We ran r²SCAN on Sr$_{3}$Pd$_{4}$In$_{4}$ [I$\bar{4}$3m] and found that its C$_{11}$ is 95.9 GPa, its C$_{12}$ is 52.0 GPa and its C$_{44}$ is 21.9 GPa.
We ran r²SCAN on Rb$_{2}$Na$_{3}$IO$_{6}$ [C2/m] and found that its average QTAIM atomic volume of Rb is 23.3 Å^3, its average QTAIM atomic volume of Na is 9.0 Å^3, its average QTAIM atomic volume of I is 8.8 Å^3 and its average QTAIM atomic volume of O is 16.4 Å^3.